Simulation summary

Within GFN1-xTB (tight binding), CoSi (cobalt monosilicide) (P6<sub>3</sub>/mmc, #194) (initial structure: NiAs type) is found to have an E − E(P213) of -4.24 meV/atom.